Calculated properties

DFT-LDA gives PtSSe in Cm a density of states within about 0.4 eV of the Fermi level of 0.157 states/eV per atom. r2SCAN meta-GGA predicts that OsRh4 in C2/m has an elastic Debye temperature of 486.7 K.